Relaxed structures from a DFT study of these cases:
- MoO2Cl2 adsorbed on a full inhibitor layer of pyridine (bound by pyridine → C5H4N* + ½ H2; 4.2 per nm²) on bare Pt(111)
- the reaction MoO2Cl2 → MoO2Cl* + Cl* at a full inhibitor layer of pyridine (bound by pyridine → C5H4N* + ½ H2; 4.2 per nm²) on bare Pt(111)
- the reaction [C5H4N]* + MoO2Cl2 → Cl* + [C5H4N]MoO2Cl* at a full inhibitor layer of pyridine (bound by pyridine → C5H4N* + ½ H2; 4.2 per nm²) on bare Pt(111)
- MoO2Cl2 adsorbed on a full inhibitor layer of pyridine (bound by pyridine → C5H4N* + ½ H2; 4.2 per nm²), less one molecule per cell, on bare Pt(111)
- the reaction MoO2Cl2 → MoO2Cl* + Cl* at a full inhibitor layer of pyridine (bound by pyridine → C5H4N* + ½ H2; 4.2 per nm²), less one molecule per cell, on bare Pt(111)

They can include metastable forms and reference structures, such as a clean host or a free molecule. Learned potentials proposed many of the starting structures, and made any amorphous part.

A slab (C35Cl2H28MoN7O2Pt100), relaxed in r2SCAN+rVV10 with the first 50 atoms held:
175
Lattice="13.878 0 0 -6.939 12.0187 0 0 0 27.5" pbc="T T F"
Pt 0 1.602 6
Pt 2.776 1.602 6
Pt 5.551 1.602 6
Pt 8.327 1.602 6
Pt 11.102 1.602 6
Pt -1.388 4.006 6
Pt 1.388 4.006 6
Pt 4.163 4.006 6
Pt 6.939 4.006 6
Pt 9.715 4.006 6
Pt -2.776 6.41 6
Pt 0 6.41 6
Pt 2.776 6.41 6
Pt 5.551 6.41 6
Pt 8.327 6.41 6
Pt -4.163 8.814 6
Pt -1.388 8.814 6
Pt 1.388 8.814 6
Pt 4.163 8.814 6
Pt 6.939 8.814 6
Pt -5.551 11.217 6
Pt -2.776 11.217 6
Pt 0 11.217 6
Pt 2.776 11.217 6
Pt 5.551 11.217 6
Pt 1.388 0.801 8.266
Pt 4.163 0.801 8.266
Pt 6.939 0.801 8.266
Pt 9.715 0.801 8.266
Pt 12.49 0.801 8.266
Pt 0 3.205 8.266
Pt 2.776 3.205 8.266
Pt 5.551 3.205 8.266
Pt 8.327 3.205 8.266
Pt 11.102 3.205 8.266
Pt -1.388 5.609 8.266
Pt 1.388 5.609 8.266
Pt 4.163 5.609 8.266
Pt 6.939 5.609 8.266
Pt 9.715 5.609 8.266
Pt -2.776 8.012 8.266
Pt 0 8.012 8.266
Pt 2.776 8.012 8.266
Pt 5.551 8.012 8.266
Pt 8.327 8.012 8.266
Pt -4.163 10.416 8.266
Pt -1.388 10.416 8.266
Pt 1.388 10.416 8.266
Pt 4.163 10.416 8.266
Pt 6.939 10.416 8.266
Pt 8.338 0.017 10.488
Pt 11.112 0.002 10.531
Pt 1.401 2.387 10.49
Pt 4.203 2.405 10.52
Pt 0.016 4.818 10.506
Pt 2.82 4.8 10.504
Pt 11.098 4.812 10.516
Pt 1.401 7.185 10.504
Pt 6.953 7.176 10.491
Pt -5.511 9.616 10.493
Pt -2.771 9.611 10.492
Pt 0.019 9.586 10.495
Pt 5.537 9.606 10.487
Pt -1.388 11.998 10.518
Pt 6.919 11.998 10.533
Pt 2.815 0.045 10.583
Pt 6.996 2.408 10.616
Pt 9.721 2.445 10.583
Pt 12.463 2.381 10.559
Pt 5.557 4.774 10.579
Pt 8.339 4.808 10.552
Pt -4.164 7.225 10.634
Pt -1.399 7.155 10.559
Pt 4.212 7.219 10.563
Pt 2.762 9.557 10.564
Pt 1.394 4.004 12.73
Pt -1.371 8.769 12.706
Pt 6.988 8.827 12.68
Pt 2.777 11.168 12.721
Pt 5.575 1.499 12.795
Pt 0.072 1.606 12.802
Pt -1.289 3.985 12.765
Pt 2.85 6.379 12.755
Pt -5.545 11.211 12.759
Pt 0.019 11.168 12.764
Pt 2.81 1.512 12.881
Pt 11.199 1.626 12.889
Pt 6.948 3.816 12.879
Pt 4.156 3.971 12.908
Pt 9.751 3.999 12.892
Pt -2.732 6.368 12.931
Pt 0.077 6.384 12.926
Pt 5.561 6.439 12.887
Pt 8.274 6.441 12.877
Pt -4.136 8.776 12.92
Pt 1.407 8.809 12.871
Pt 4.181 8.816 12.945
Pt -2.72 11.158 12.917
Pt 5.621 11.207 12.857
Pt 8.362 1.498 12.952
C 6.998 6.036 14.474
C 9.145 1.114 14.715
C 3.518 3.501 14.713
N 6.905 4.682 14.698
C 0.562 6.946 14.75
N 10.478 1.365 14.78
N 2.95 2.275 14.774
N 10.112 4.64 14.835
C -3.048 5.784 14.772
N 0.986 8.231 14.787
C 4.624 9.402 14.764
N -3.821 9.487 14.827
N 5.416 10.502 14.778
C -3.035 10.585 14.765
H 6.957 7.947 15.456
C 6.91 6.877 15.611
H 7.423 0.477 15.827
H 2.002 0.785 15.828
H 3.988 5.274 15.819
H 1.467 9.937 15.839
H 6.716 11.752 15.764
H 4.989 0.033 15.897
C 8.48 0.709 15.88
C 11.155 1.339 15.932
H 12.2 1.617 15.87
C 2.438 1.773 15.904
H 6.577 3.073 15.94
C 6.69 4.149 15.898
C 3.561 4.281 15.874
H 0.19 5.19 15.918
C 0.464 6.237 15.949
H -2.064 7.319 15.891
H 9.016 8.1 15.939
C 1.166 8.9 15.932
C 6.039 10.916 15.888
C -2.586 11.178 15.947
H 9.144 3.216 15.969
C 9.752 4.106 16.007
C -2.642 6.407 15.952
H 3.691 7.897 15.969
C 4.332 8.769 15.976
C -4.238 8.981 15.993
C 6.742 6.332 16.869
C 6.624 4.951 17.026
C 9.183 0.626 17.073
C 10.531 0.972 17.111
C 2.488 2.496 17.08
C 3.057 3.768 17.058
C 0.679 6.903 17.147
C 0.994 8.261 17.147
C 4.909 9.234 17.147
C 5.809 10.296 17.103
C 10.128 4.687 17.205
C -2.991 5.85 17.172
C -3.848 9.551 17.191
C -2.996 10.652 17.163
O 5.786 1.64 17.569
H 6.687 6.986 17.733
H 8.68 0.299 17.978
H 11.096 0.951 18.034
H 2.097 2.067 17.994
H 3.105 4.357 17.968
H 6.48 4.495 17.996
H 6.315 10.653 17.99
H 9.811 4.229 18.134
H -2.679 6.331 18.094
H 0.58 6.367 18.085
H 4.689 8.743 18.089
H 1.127 8.817 18.066
H -4.189 9.119 18.123
H -2.649 11.098 18.089
Mo 6.077 1.392 19.226
O -0.524 11.783 19.568
Cl 7.802 2.728 19.932
Cl 4.272 2.129 20.425

A slab (C35Cl2H28MoN7O2Pt100), relaxed in r2SCAN+rVV10 with the first 50 atoms held:
175
Lattice="13.878 0 0 -6.939 12.0187 0 0 0 27.5" pbc="T T F"
Pt 0 1.602 6
Pt 2.776 1.602 6
Pt 5.551 1.602 6
Pt 8.327 1.602 6
Pt 11.102 1.602 6
Pt -1.388 4.006 6
Pt 1.388 4.006 6
Pt 4.163 4.006 6
Pt 6.939 4.006 6
Pt 9.715 4.006 6
Pt -2.776 6.41 6
Pt 0 6.41 6
Pt 2.776 6.41 6
Pt 5.551 6.41 6
Pt 8.327 6.41 6
Pt -4.163 8.814 6
Pt -1.388 8.814 6
Pt 1.388 8.814 6
Pt 4.163 8.814 6
Pt 6.939 8.814 6
Pt -5.551 11.217 6
Pt -2.776 11.217 6
Pt 0 11.217 6
Pt 2.776 11.217 6
Pt 5.551 11.217 6
Pt 1.388 0.801 8.266
Pt 4.163 0.801 8.266
Pt 6.939 0.801 8.266
Pt 9.715 0.801 8.266
Pt 12.49 0.801 8.266
Pt 0 3.205 8.266
Pt 2.776 3.205 8.266
Pt 5.551 3.205 8.266
Pt 8.327 3.205 8.266
Pt 11.102 3.205 8.266
Pt -1.388 5.609 8.266
Pt 1.388 5.609 8.266
Pt 4.163 5.609 8.266
Pt 6.939 5.609 8.266
Pt 9.715 5.609 8.266
Pt -2.776 8.012 8.266
Pt 0 8.012 8.266
Pt 2.776 8.012 8.266
Pt 5.551 8.012 8.266
Pt 8.327 8.012 8.266
Pt -4.163 10.416 8.266
Pt -1.388 10.416 8.266
Pt 1.388 10.416 8.266
Pt 4.163 10.416 8.266
Pt 6.939 10.416 8.266
Pt 8.337 0.017 10.488
Pt 11.113 0.003 10.532
Pt 1.402 2.387 10.49
Pt 4.203 2.405 10.522
Pt 0.016 4.819 10.506
Pt 2.821 4.8 10.504
Pt 11.097 4.813 10.517
Pt 1.4 7.185 10.505
Pt 6.952 7.176 10.491
Pt -5.512 9.616 10.493
Pt -2.772 9.612 10.492
Pt 0.019 9.587 10.495
Pt 5.537 9.606 10.487
Pt -1.389 11.999 10.518
Pt 6.919 11.999 10.532
Pt 2.814 0.044 10.585
Pt 6.995 2.407 10.619
Pt 9.72 2.444 10.584
Pt 12.463 2.383 10.557
Pt 5.557 4.774 10.58
Pt 8.338 4.807 10.553
Pt -4.165 7.225 10.635
Pt -1.399 7.157 10.559
Pt 4.211 7.217 10.562
Pt 2.762 9.556 10.565
Pt 1.392 4.004 12.729
Pt -1.373 8.771 12.706
Pt 6.985 8.825 12.68
Pt 2.776 11.168 12.72
Pt 5.573 1.497 12.798
Pt 0.07 1.607 12.8
Pt -1.291 3.986 12.765
Pt 2.849 6.379 12.755
Pt -5.548 11.212 12.758
Pt 0.019 11.168 12.765
Pt 2.809 1.513 12.884
Pt 11.195 1.626 12.886
Pt 6.948 3.812 12.881
Pt 4.156 3.971 12.909
Pt 9.751 4.004 12.894
Pt -2.731 6.37 12.931
Pt 0.077 6.384 12.93
Pt 5.558 6.437 12.888
Pt 8.27 6.44 12.881
Pt -4.138 8.775 12.918
Pt 1.406 8.81 12.871
Pt 4.18 8.815 12.945
Pt -2.721 11.158 12.921
Pt 5.618 11.208 12.858
Pt 8.363 1.496 12.959
C 6.999 6.032 14.475
C 9.149 1.124 14.722
C 3.514 3.505 14.714
N 6.905 4.678 14.699
N 10.483 1.375 14.78
N 2.945 2.28 14.776
N 10.114 4.647 14.837
C -3.048 5.792 14.773
C 0.561 6.95 14.753
N 0.986 8.235 14.787
C 4.621 9.402 14.763
N -3.831 9.485 14.824
N 5.41 10.504 14.778
C -3.052 10.588 14.765
H 6.943 7.944 15.456
C 6.902 6.873 15.612
H 7.429 0.508 15.849
H 1.998 0.792 15.834
H 3.983 5.281 15.817
H 1.466 9.944 15.835
H 6.705 11.757 15.767
H 4.946 0.05 15.904
C 8.486 0.737 15.894
C 11.163 1.363 15.93
H 12.208 1.639 15.86
C 2.436 1.779 15.909
H 6.578 3.068 15.941
C 6.69 4.145 15.9
C 3.559 4.287 15.874
H 0.194 5.195 15.925
H -2.069 7.332 15.889
H 8.996 8.1 15.928
C 1.168 8.906 15.93
C 6.028 10.921 15.89
C -2.628 11.193 15.95
H 9.141 3.228 15.972
C 9.749 4.119 16.01
C 0.468 6.242 15.954
C -2.646 6.42 15.951
H 3.688 7.896 15.966
C 4.326 8.769 15.975
C -4.266 8.986 15.986
C 6.734 6.329 16.87
C 6.618 4.947 17.027
C 9.191 0.676 17.088
C 10.541 1.019 17.117
C 2.494 2.5 17.086
C 3.061 3.773 17.061
C 1.002 8.268 17.147
C 4.897 9.238 17.148
C 5.793 10.304 17.105
C 10.118 4.704 17.208
C -3.001 5.869 17.173
C 0.688 6.91 17.15
C -3.908 9.574 17.186
C -3.067 10.683 17.162
O 5.789 1.579 17.551
H 6.673 6.983 17.734
H 8.687 0.376 18.001
H 11.107 1.014 18.038
H 2.114 2.07 18.003
H 3.114 4.361 17.971
H 6.478 4.492 17.998
H 6.295 10.663 17.994
H 9.797 4.252 18.137
H -2.692 6.353 18.093
H 0.595 6.375 18.089
H 4.673 8.749 18.09
H 1.139 8.826 18.065
H -4.269 9.152 18.115
H -2.755 11.149 18.09
Mo 5.914 1.47 19.244
Cl -0.357 11.368 19.823
O 4.464 1.887 20.015
Cl 7.66 2.76 19.991

A slab (C35Cl2H28MoN7O2Pt100, net moment 0.7 μB), relaxed in r2SCAN+rVV10 with the first 50 atoms held:
175
Lattice="13.878 0 0 -6.939 12.0187 0 0 0 27.5" pbc="T T F"
Pt 0 1.602 6
Pt 2.776 1.602 6
Pt 5.551 1.602 6
Pt 8.327 1.602 6
Pt 11.102 1.602 6
Pt -1.388 4.006 6
Pt 1.388 4.006 6
Pt 4.163 4.006 6
Pt 6.939 4.006 6
Pt 9.715 4.006 6
Pt -2.776 6.41 6
Pt 0 6.41 6
Pt 2.776 6.41 6
Pt 5.551 6.41 6
Pt 8.327 6.41 6
Pt -4.163 8.814 6
Pt -1.388 8.814 6
Pt 1.388 8.814 6
Pt 4.163 8.814 6
Pt 6.939 8.814 6
Pt -5.551 11.217 6
Pt -2.776 11.217 6
Pt 0 11.217 6
Pt 2.776 11.217 6
Pt 5.551 11.217 6
Pt 1.388 0.801 8.266
Pt 4.163 0.801 8.266
Pt 6.939 0.801 8.266
Pt 9.715 0.801 8.266
Pt 12.49 0.801 8.266
Pt 0 3.205 8.266
Pt 2.776 3.205 8.266
Pt 5.551 3.205 8.266
Pt 8.327 3.205 8.266
Pt 11.102 3.205 8.266
Pt -1.388 5.609 8.266
Pt 1.388 5.609 8.266
Pt 4.163 5.609 8.266
Pt 6.939 5.609 8.266
Pt 9.715 5.609 8.266
Pt -2.776 8.012 8.266
Pt 0 8.012 8.266
Pt 2.776 8.012 8.266
Pt 5.551 8.012 8.266
Pt 8.327 8.012 8.266
Pt -4.163 10.416 8.266
Pt -1.388 10.416 8.266
Pt 1.388 10.416 8.266
Pt 4.163 10.416 8.266
Pt 6.939 10.416 8.266
Pt 8.337 0.017 10.488
Pt 11.112 0.003 10.531
Pt 1.4 2.387 10.49
Pt 4.202 2.405 10.52
Pt 0.015 4.818 10.506
Pt 2.82 4.801 10.504
Pt 11.097 4.813 10.517
Pt 1.4 7.186 10.505
Pt 6.952 7.177 10.491
Pt -5.512 9.616 10.493
Pt -2.771 9.611 10.492
Pt 0.019 9.586 10.495
Pt 5.536 9.607 10.487
Pt -1.389 11.999 10.517
Pt 6.919 11.998 10.533
Pt 2.814 0.044 10.583
Pt 6.995 2.408 10.616
Pt 9.72 2.445 10.584
Pt 12.462 2.382 10.559
Pt 5.556 4.775 10.579
Pt 8.339 4.808 10.552
Pt -4.164 7.225 10.634
Pt -1.399 7.156 10.559
Pt 4.211 7.219 10.562
Pt 2.762 9.557 10.565
Pt 1.393 4.004 12.729
Pt -1.373 8.77 12.706
Pt 6.986 8.828 12.68
Pt 2.775 11.168 12.72
Pt 5.574 1.5 12.794
Pt 0.071 1.607 12.801
Pt -1.291 3.986 12.765
Pt 2.848 6.38 12.755
Pt -5.546 11.213 12.759
Pt 0.018 11.169 12.763
Pt 2.81 1.513 12.882
Pt 11.196 1.626 12.888
Pt 6.947 3.817 12.879
Pt 4.155 3.972 12.908
Pt 9.75 4.001 12.894
Pt -2.732 6.369 12.932
Pt 0.077 6.385 12.928
Pt 5.559 6.44 12.885
Pt 8.273 6.443 12.876
Pt -4.138 8.777 12.92
Pt 1.406 8.81 12.873
Pt 4.179 8.817 12.945
Pt -2.721 11.158 12.919
Pt 5.619 11.208 12.858
Pt 8.362 1.499 12.953
C 6.997 6.038 14.474
C 9.146 1.117 14.718
C 3.517 3.5 14.715
N 6.902 4.685 14.696
N 10.479 1.367 14.78
N 2.951 2.274 14.774
N 10.11 4.641 14.836
C -3.049 5.784 14.774
C 0.561 6.95 14.753
N 0.984 8.234 14.789
C 4.622 9.403 14.765
N -3.823 9.485 14.827
N 5.414 10.502 14.779
C -3.036 10.582 14.767
H 6.954 7.95 15.455
C 6.907 6.879 15.609
H 7.423 0.49 15.835
H 2.01 0.781 15.83
H 3.988 5.273 15.82
H 1.459 9.944 15.838
H 6.713 11.753 15.766
H 4.992 0.026 15.904
C 8.481 0.716 15.884
C 11.157 1.344 15.931
H 12.202 1.623 15.868
C 2.444 1.769 15.906
H 6.57 3.075 15.942
C 6.687 4.151 15.896
C 3.563 4.279 15.876
H 0.191 5.194 15.924
H -2.066 7.317 15.894
H 9.012 8.098 15.936
C 1.161 8.907 15.932
C 6.036 10.917 15.889
C -2.584 11.172 15.949
H 9.137 3.218 15.969
C 9.747 4.108 16.008
C 0.464 6.241 15.953
C -2.644 6.406 15.954
H 3.688 7.898 15.97
C 4.328 8.77 15.977
C -4.241 8.977 15.992
C 6.738 6.334 16.868
C 6.62 4.953 17.024
C 9.185 0.635 17.076
C 10.533 0.982 17.112
C 2.499 2.49 17.083
C 3.065 3.763 17.061
C 0.988 8.269 17.148
C 4.904 9.236 17.148
C 5.803 10.299 17.104
C 10.12 4.688 17.207
C -2.997 5.851 17.174
C 0.676 6.911 17.15
C -3.849 9.545 17.19
C -2.994 10.644 17.164
O 5.774 1.641 17.498
H 6.683 6.987 17.732
H 8.682 0.317 17.983
H 11.097 0.967 18.035
H 2.119 2.058 18
H 3.12 4.346 17.973
H 6.478 4.496 17.993
H 6.308 10.656 17.992
H 9.8 4.232 18.134
H -2.685 6.331 18.096
H 0.577 6.377 18.089
H 4.681 8.747 18.09
H 1.115 8.828 18.066
H -4.191 9.112 18.121
H -2.643 11.085 18.09
Mo 6.075 1.37 19.157
O -0.515 11.761 19.512
Cl 7.78 2.743 19.89
Cl 4.294 2.151 20.388

A slab (C35Cl2H28MoN7O2Pt100), relaxed in r2SCAN+rVV10 with the first 50 atoms held:
175
Lattice="13.878 0 0 -6.939 12.0187 0 0 0 27.5" pbc="T T F"
Pt 0 1.602 6
Pt 2.776 1.602 6
Pt 5.551 1.602 6
Pt 8.327 1.602 6
Pt 11.102 1.602 6
Pt -1.388 4.006 6
Pt 1.388 4.006 6
Pt 4.163 4.006 6
Pt 6.939 4.006 6
Pt 9.715 4.006 6
Pt -2.776 6.41 6
Pt 0 6.41 6
Pt 2.776 6.41 6
Pt 5.551 6.41 6
Pt 8.327 6.41 6
Pt -4.163 8.814 6
Pt -1.388 8.814 6
Pt 1.388 8.814 6
Pt 4.163 8.814 6
Pt 6.939 8.814 6
Pt -5.551 11.217 6
Pt -2.776 11.217 6
Pt 0 11.217 6
Pt 2.776 11.217 6
Pt 5.551 11.217 6
Pt 1.388 0.801 8.266
Pt 4.163 0.801 8.266
Pt 6.939 0.801 8.266
Pt 9.715 0.801 8.266
Pt 12.49 0.801 8.266
Pt 0 3.205 8.266
Pt 2.776 3.205 8.266
Pt 5.551 3.205 8.266
Pt 8.327 3.205 8.266
Pt 11.102 3.205 8.266
Pt -1.388 5.609 8.266
Pt 1.388 5.609 8.266
Pt 4.163 5.609 8.266
Pt 6.939 5.609 8.266
Pt 9.715 5.609 8.266
Pt -2.776 8.012 8.266
Pt 0 8.012 8.266
Pt 2.776 8.012 8.266
Pt 5.551 8.012 8.266
Pt 8.327 8.012 8.266
Pt -4.163 10.416 8.266
Pt -1.388 10.416 8.266
Pt 1.388 10.416 8.266
Pt 4.163 10.416 8.266
Pt 6.939 10.416 8.266
Pt 8.29 0 10.526
Pt 11.105 0.016 10.525
Pt 1.393 2.363 10.461
Pt 4.228 2.377 10.543
Pt -0.015 4.796 10.467
Pt 2.832 4.801 10.466
Pt 8.334 4.771 10.547
Pt 1.365 7.181 10.502
Pt 4.207 7.214 10.549
Pt 6.95 7.152 10.475
Pt -5.513 9.606 10.469
Pt -2.761 9.614 10.535
Pt -0.014 9.606 10.53
Pt 2.777 9.57 10.483
Pt 5.535 9.606 10.472
Pt 6.907 12.002 10.511
Pt 2.831 0.041 10.589
Pt 9.699 2.424 10.589
Pt 12.443 2.43 10.63
Pt 5.57 4.751 10.577
Pt 11.101 4.798 10.551
Pt -1.416 7.195 10.595
Pt 9.711 7.196 10.584
Pt -1.383 11.984 10.648
Pt 6.98 2.373 10.694
Pt 1.43 3.99 12.616
Pt 6.952 8.787 12.64
Pt 2.803 6.398 12.749
Pt 2.754 11.117 12.678
Pt -5.576 11.194 12.727
Pt 0.062 1.544 12.807
Pt -4.186 8.714 12.831
Pt 1.384 8.749 12.775
Pt 5.611 11.146 12.842
Pt 2.755 1.537 12.873
Pt 5.555 1.469 12.949
Pt 11.219 1.563 12.888
Pt 6.953 3.797 12.932
Pt -1.249 3.925 12.939
Pt 9.74 3.932 12.911
Pt 4.164 4 12.86
Pt -2.842 6.318 12.926
Pt 0.056 6.355 12.862
Pt 5.525 6.425 12.867
Pt 8.222 6.394 12.865
Pt -1.391 8.666 12.854
Pt 4.128 8.791 12.91
Pt 8.424 1.474 13.03
Pt -2.833 11.123 13.019
Pt 0.012 11.152 12.992
C 6.839 6.054 14.47
N 2.759 2.463 14.723
C 3.469 3.613 14.66
C 0.008 5.735 14.717
N -4.122 9.355 14.749
C 4.532 9.374 14.742
C 9.243 1.116 14.788
N 10.594 1.23 14.774
N -0.639 4.556 14.838
N 6.882 4.709 14.75
C -3.203 5.791 14.783
N 5.437 10.38 14.762
C -3.555 10.579 14.797
N 10.051 4.596 14.853
O -1.175 8.827 15.064
Cl 5.561 1.393 15.266
Mo -0.081 10.169 15.255
H 6.665 7.993 15.38
C 6.717 6.932 15.577
H 8.833 7.762 15.648
O 1.442 9.524 15.609
H 12.408 1.139 15.711
H 1.05 7.305 15.737
H 6.927 11.407 15.746
H 1.596 1.144 15.783
C 3.642 4.374 15.819
H 4.177 5.313 15.755
C 0.535 6.36 15.849
C -4.639 8.746 15.815
C 11.34 1.06 15.867
C 2.194 2.042 15.859
H -2.333 7.396 15.899
H 3.388 8.019 15.938
C 6.128 10.685 15.869
H 7.56 0.72 16.042
C 8.637 0.779 16.001
H -1.345 3.045 16.038
H 9.237 3.087 15.995
C -0.791 3.969 16.029
C 9.745 4.037 16.029
C 6.832 4.228 15.988
C -2.864 6.458 15.962
C 4.146 8.788 15.951
C -3.565 11.243 16.024
H 3.83 0.196 16.096
H 6.862 3.152 16.082
C 6.658 6.44 16.865
C 2.396 2.723 17.043
C 3.138 3.901 17.018
C 9.394 0.6 17.148
C 10.772 0.761 17.091
C 6.72 5.066 17.085
C 0.37 5.764 17.087
C 4.767 9.181 17.124
C -4.643 9.359 17.053
C 5.815 10.099 17.08
C -4.107 10.635 17.146
C -0.303 4.55 17.182
C 10.046 4.663 17.223
C -3.189 5.893 17.184
Cl -0.67 10.906 17.406
H 6.556 7.13 17.696
H 3.298 4.466 17.93
H -5.058 8.835 17.905
H 11.405 0.621 17.957
H 1.954 2.349 17.957
H 0.762 6.248 17.975
H 6.378 10.368 17.964
H 8.897 0.324 18.071
H -0.462 4.058 18.132
H 6.685 4.638 18.079
H -2.924 6.41 18.1
H 4.471 8.733 18.066
H -4.078 11.158 18.097
H 9.773 4.183 18.154

A slab (C35Cl2H28MoN7O2Pt100), relaxed in r2SCAN+rVV10 with the first 50 atoms held:
175
Lattice="13.878 0 0 -6.939 12.0187 0 0 0 27.5" pbc="T T F"
Pt 0 1.602 6
Pt 2.776 1.602 6
Pt 5.551 1.602 6
Pt 8.327 1.602 6
Pt 11.102 1.602 6
Pt -1.388 4.006 6
Pt 1.388 4.006 6
Pt 4.163 4.006 6
Pt 6.939 4.006 6
Pt 9.715 4.006 6
Pt -2.776 6.41 6
Pt 0 6.41 6
Pt 2.776 6.41 6
Pt 5.551 6.41 6
Pt 8.327 6.41 6
Pt -4.163 8.814 6
Pt -1.388 8.814 6
Pt 1.388 8.814 6
Pt 4.163 8.814 6
Pt 6.939 8.814 6
Pt -5.551 11.217 6
Pt -2.776 11.217 6
Pt 0 11.217 6
Pt 2.776 11.217 6
Pt 5.551 11.217 6
Pt 1.388 0.801 8.266
Pt 4.163 0.801 8.266
Pt 6.939 0.801 8.266
Pt 9.715 0.801 8.266
Pt 12.49 0.801 8.266
Pt 0 3.205 8.266
Pt 2.776 3.205 8.266
Pt 5.551 3.205 8.266
Pt 8.327 3.205 8.266
Pt 11.102 3.205 8.266
Pt -1.388 5.609 8.266
Pt 1.388 5.609 8.266
Pt 4.163 5.609 8.266
Pt 6.939 5.609 8.266
Pt 9.715 5.609 8.266
Pt -2.776 8.012 8.266
Pt 0 8.012 8.266
Pt 2.776 8.012 8.266
Pt 5.551 8.012 8.266
Pt 8.327 8.012 8.266
Pt -4.163 10.416 8.266
Pt -1.388 10.416 8.266
Pt 1.388 10.416 8.266
Pt 4.163 10.416 8.266
Pt 6.939 10.416 8.266
Pt 5.577 0.009 10.47
Pt 8.346 0.006 10.489
Pt 2.764 0.067 10.538
Pt 1.371 2.414 10.48
Pt 4.204 2.398 10.533
Pt 12.454 2.397 10.544
Pt 2.815 4.801 10.488
Pt 8.324 4.784 10.546
Pt 11.088 4.823 10.512
Pt -0.013 4.853 10.504
Pt 1.382 7.189 10.511
Pt 4.206 7.218 10.549
Pt 6.95 7.176 10.486
Pt -5.496 9.612 10.518
Pt -2.765 9.586 10.483
Pt -0.014 9.55 10.547
Pt 5.54 9.607 10.479
Pt 4.171 12.01 10.537
Pt 9.714 2.435 10.565
Pt 5.568 4.77 10.56
Pt -1.416 7.193 10.64
Pt 9.704 7.188 10.61
Pt 2.748 9.558 10.552
Pt 6.91 11.997 10.553
Pt 6.983 2.387 10.672
Pt 1.351 4.062 12.708
Pt 2.826 6.391 12.731
Pt 6.968 8.825 12.682
Pt 2.756 11.137 12.738
Pt -2.81 11.225 12.683
Pt -0.005 11.161 12.722
Pt 0.03 1.631 12.81
Pt -1.326 4.004 12.768
Pt -5.543 11.245 12.808
Pt 5.524 1.496 12.872
Pt 2.708 1.649 12.876
Pt 11.211 1.618 12.852
Pt 6.944 3.795 12.908
Pt 4.171 3.991 12.856
Pt 9.718 3.965 12.87
Pt 5.554 6.43 12.873
Pt 8.259 6.421 12.859
Pt -4.208 8.798 12.885
Pt -1.491 8.845 12.936
Pt 1.378 8.79 12.89
Pt 4.175 8.806 12.908
Pt 5.616 11.195 12.87
Pt 8.389 1.473 12.972
Pt -2.776 6.339 12.964
Pt 0.019 6.429 12.965
C 6.991 6.025 14.473
C 9.245 0.991 14.699
N 10.567 1.305 14.747
C 3.534 3.753 14.695
N 6.896 4.678 14.719
C -2.229 9.239 14.736
C 4.65 9.336 14.739
N 10.055 4.546 14.817
C -3.116 5.697 14.799
C 0.52 6.971 14.791
N 1.113 8.188 14.817
N -3.551 8.977 14.81
N 5.427 10.443 14.772
N 2.761 2.59 14.877
Cl 5.361 1.076 15.182
H 6.985 7.945 15.421
O -4.322 11.598 15.417
H 0.73 2.251 15.509
H 4.244 5.548 15.562
C 6.946 6.88 15.599
C 3.618 4.677 15.706
H 7.595 0.24 15.847
H 12.314 1.589 15.798
C 1.688 2.674 15.812
H -0.555 10.037 15.795
H 6.764 11.652 15.796
C 8.637 0.526 15.874
C 11.278 1.285 15.877
H 9.101 3.059 15.875
C 6.707 4.166 15.933
H 3.791 7.757 15.897
C 4.398 8.651 15.927
H 8.593 8.851 15.907
C -1.575 9.699 15.877
H 1.905 9.78 15.854
C 6.07 10.826 15.882
H 6.576 3.092 15.989
C 9.7 3.952 15.961
H -0.14 5.321 15.975
C -2.729 6.265 16.011
C 0.303 6.307 15.996
H -2.147 7.172 16.01
C 1.453 8.801 15.954
C -4.224 9.033 15.96
Mo 2.994 1 16.303
C 1.819 3.611 16.876
C 2.846 4.515 16.88
C 6.82 6.358 16.872
C 9.369 0.479 17.053
C 10.7 0.885 17.069
C 6.685 4.983 17.051
C 4.97 9.099 17.109
C -3.586 9.358 17.143
C -2.252 9.738 17.089
C 5.85 10.174 17.084
C 10.067 4.477 17.185
C -3.071 5.651 17.204
C 0.646 6.927 17.188
C 1.221 8.193 17.175
O 4.048 0.951 17.658
H 1.095 3.555 17.678
H 2.992 5.181 17.721
H 6.807 7.028 17.725
Cl 1.124 0.589 17.853
H 8.892 0.136 17.966
H 11.299 0.875 17.969
H 6.552 4.54 18.029
H 4.768 8.575 18.037
H -1.75 10.103 17.977
H 6.374 10.529 17.961
H 9.763 3.971 18.091
H -2.765 6.098 18.144
H 0.468 6.417 18.129
H 1.495 8.706 18.088
H -4.158 9.414 18.059
